DFT results

Task: estimate the r2SCAN result for Li2Ca2MgSiN4 (P21/m).
Answer: formation energy -1.08 eV per atom